{"compound": "Ru₂AlSn", "space_group": "P4/mmm, No. 123", "method": "DFT-r2SCAN", "Fermi-level density of states g(EF) in the presence of SOC [per eV per atom]": 0.37}
{"compound": "Mg₃Ni₂AuIn₃", "space_group": "P6̄2m, No. 189", "method": "DFT-r2SCAN", "Fermi-level density of states g(EF) in the presence of SOC [per eV per atom]": 0.25}
{"compound": "PtSe", "space_group": "R3̄m, No. 166", "method": "r2SCAN+rVV10", "Fermi-level density of states g(EF) in the presence of SOC [per eV per atom]": 0.51}
{"compound": "Zr6FeSn2", "space_group": "P-62m", "method": "DFT-r2SCAN", "Fermi-level density of states g(EF) in the presence of SOC [per eV per atom]": 0.96}
{"compound": "Ni₂AuAl", "space_group": "Pmmn, No. 59", "method": "DFT-r2SCAN", "Fermi-level density of states g(EF) in the presence of SOC [per eV per atom]": 0.42}
{"compound": "Rh₅IrPt₂", "space_group": "I4/mmm, No. 139", "method": "DFT-r2SCAN", "Fermi-level density of states g(EF) in the presence of SOC [per eV per atom]": 1.21, "cohesive energy with SOC [eV atom⁻¹]": 5.41}
{"compound": "MgIr₄Si₆", "space_group": "I4̄2m, No. 121", "method": "DFT-r2SCAN", "Fermi-level density of states g(EF) in the presence of SOC [per eV per atom]": 0.12, "cohesive energy with SOC [eV atom⁻¹]": 5.62}
{"compound": "UPt2", "space_group": "Cmcm", "method": "DFT-r2SCAN", "Fermi-level density of states g(EF) in the presence of SOC [per eV per atom]": 0.87}
{"compound": "Ru₂AlSb", "space_group": "Fm3̄m, No. 225", "method": "DFT-r2SCAN", "Fermi-level density of states g(EF) in the presence of SOC [per eV per atom]": 0.09}
{"compound": "La₃Ir₄Ge₄", "space_group": "Immm, No. 71", "method": "DFT-r2SCAN", "Fermi-level density of states g(EF) in the presence of SOC [per eV per atom]": 0.46}
{"compound": "Sr₄AlIrO₈", "space_group": "P2₁/c, No. 14", "method": "DFT-r2SCAN", "Fermi-level density of states g(EF) in the presence of SOC [per eV per atom]": 0.14}
{"compound": "Tl₃Cu₂MgF₉", "space_group": "P4/mmm, No. 123", "method": "DFT-r2SCAN", "Fermi-level density of states g(EF) in the presence of SOC [per eV per atom]": 0.12}